According to r²SCAN, FeNi2Te4 in C2/m (+1% biaxial strain in the (100) plane) has a magnetization M of 0.22 Bohr magnetons per atom. According to HSE, Hf2FeIr2CoGa2 in P-4m2 has a magnetization M of 0.13 Bohr magnetons per atom. According to r²SCAN+rVV10, Ge2MnTe4 in R-3m has a magnetization M of 0.50 Bohr magnetons per atom. According to PBEsol+SOC, La2FeRhO6 in R-3 has a magnetization M of 0.50 Bohr magnetons per atom.